Calculated properties

* Ti at the Σ9 symmetric tilt grain boundary with [1-10] tilt axis and (114) habit plane in fcc Cu, optimal segregation site, A = 1.08 nm² per solute atom: DFT-r2SCAN distance from the Ti solute to the nearest Cu atom 2.57 Å, Bader charge of the Ti solute 1.42 e, m_Hirshfeld of the Ti solute 0.00 Bohr magnetons, V_Voronoi of the Ti solute 13.2 Å3